First-principles data

According to r2SCAN meta-GGA, Cl substituting for O (6-fold site) in Sr2HfRuO6 [I4/m] (16.7% Cl) (remark: doubtful) has an electronic DOS in a window of about ±0.4 eV centered on the Fermi energy of 0.115 states/eV per atom and an electron spin polarization in an energy window around EF of -84.95 %.
According to PW91, the rock-salt magnesium selenide(001) surface (thickness t = 10.9 Å) has an E_vac − E_VBM of 5.35 eV.